Simulation summary

Crystal	Case	Method	Bader effective charge of hafnium in the ground state [e]	Final-state partial charge on Hf from Bader analysis, including the charge of the core hole [e]
hydroxylated monoclinic HfO2(-111), with 2.3 terminal OH and 2.3 bridging OH per nm²	surface Hf atom (bonded to 6 O, and to N of the adsorbate; 1.8 Å below the adsorbate-free surface's top heavy atom) beside intact adsorbed 1,2,4-triazole, coverage 0.76 per nm²	r²SCAN on r²SCAN+rVV10 geometries	2.66	2.80